Simulation summary

surface reaction CH3N(CH3)CHCHN(CH3)CH3(ads) + O(ads) → CH3N(CH3)CHCN(CH3)CH3(ads) + OH(ads) on Co(0001); RPBE//rev-vdW-DF2 (remark: not checked against measurements); ΔE_rxn (species adsorbed separately) -0.02 eV
Mo(110) whose terrace holds 8.0 O atoms per nm², etch step *MoO2 + *O → MoO3(g) (the Mo is an adatom, and takes O from the terrace), 1.12 nm² cell; RPBE//r2SCAN+rVV10 (remark: not checked against measurements); reaction energy including product desorption 3.20 eV; reaction energy with the adsorbed products as the final state 0.35 eV; reaction energy of the product desorption step 2.85 eV; reaction energy to the adsorbed product in its lowest form found -0.04 eV; desorption energy of the gaseous product from its lowest adsorbed form found 3.25 eV
Ru(0001) (clean surface), reaction Ru(EtCp)(NC4H4) → C11H12NRu* + H* (by C-H scission; Ru(EtCp)(NC4H4) = (ethylcyclopentadienyl)(pyrrolyl)ruthenium), 1.01 nm² cell; RPBE//r2SCAN+rVV10 (remark: not checked against measurements); reaction energy to the adsorbed products, relative to the separated reactants -0.75 eV
reaction Ru(C6H6)(chd)* → Ru(chd)* + C6H6* on Al-terminated RuAl(100), chd: 1,3-cyclohexadiene; RPBE//rev-vdW-DF2 (remark: this method puts whole depositions too far uphill); ΔE_rxn (species adsorbed separately) -1.84 eV
H-covered Si(001)-2×1, with one C atom just under the site, reaction SiH2(g) + H* → SiH3* (insertion in a surface bond) at a surface Si atom, 2.36 nm² cell; r2SCAN+rVV10 (remark: not checked against measurements; a structure isn't fully relaxed); energy of the product relative to the separated reactants -2.93 eV
amorphous Si3N4 with 4.3 F and 4.3 NH per nm², etch step (*N)SiF3 + COF2(g) → *N(COF) + SiF4(g) (COF2 breaking the last Si-N back bond; once the site has reacted with 2 HF), at the Si that starts bonded to F at 1.57, F at 1.58, F at 1.58 and N at 1.67 Å, whose 1.67 Å bond breaks, 1.16 nm² cell; RPBE//r2SCAN+rVV10 (remark: not checked against measurements; its edge-sharing tetrahedra may be unusually reactive; one patch of a glass that a learned potential made; one site of one small amorphous model; the surface is metastable, as it has a lower form); reaction energy ΔE_r (free reactants → free products) -1.03 eV; energy of the adsorbed products relative to the separated reactants -0.89 eV; energy required to desorb the volatile reaction product -0.14 eV
CH2CHC* -> CHCHC* + H* on γ-TiAl(110) with Al termination; r2SCAN+rVV10//rev-vdW-DF2 (remark: not checked against measurements; the slab's lower magnetic state isn't used); ΔE_rxn (species adsorbed separately) -0.47 eV
a-SiO2 slab with 4.1 surface OH per nm², reaction OH* + PhSH → SPh* + H2O (PhSH = benzenethiol), 1.45 nm² cell; rev-vdW-DF2//r2SCAN+rVV10 (remark: not checked against measurements; one patch of a glass that a learned potential made; the slab has a lower form); reaction energy to the adsorbed products, relative to the separated reactants -0.01 eV; net reaction energy with reactants and products at infinite separation 0.22 eV; byproduct desorption energy, E_des 0.23 eV